Crystal; Space group; Case; Theory; Remark; Result
intermetallic TaPd2; Immm; -1.5% isotropic strain within the (100) plane; HSE06 hybrid DFT; without LO-TO splitting; highest zone-center phonon 220 cm⁻¹
intermetallic VRh3; Pm-3m; uniaxial strain ε = -0.75% along [111]; r2SCAN meta-GGA; -; "density of states within about 0.2 eV of the Fermi level 0.550 states/eV per atom; mean Fermi velocity 5.141 10⁵ m/s; energy relative to the unstrained cell 1.212 meV/atom; uniaxial stress, positive in tension -3.881 GPa"